{"compound": "ordered Sn0.1Ge0.1Si0.8", "space_group": "P1, #1", "method": "DFT-PBE", "remark": "doubtful: it includes the strain energy of another functional's geometry", "energy relative to the composition-weighted average of GeSi4 and SnSi4 in their C2 forms [meV/atom]": 3.581}